{"formula": "Mg7Si4O14(OH)2", "sg": "C2", "xc": "r2SCAN", "remark": "in the model cell's axes, which needn't be the real crystal's", "elastic modulus C11 [GPa]": 272, "elastic modulus C12 [GPa]": 68.7, "elastic modulus C13 [GPa]": 90.8, "elastic modulus C33 [GPa]": 297, "elastic modulus C44 [GPa]": 94.9, "elastic modulus C66 [GPa]": 89.8}